First-principles data

Mg₄CdS₄Te [I4/m]; PBEsol; theoretical energy band gap 1.03 eV
Cr₆AgSe₈ [R3̄]; rMS-RPBEl; theoretical energy band gap 0.00 eV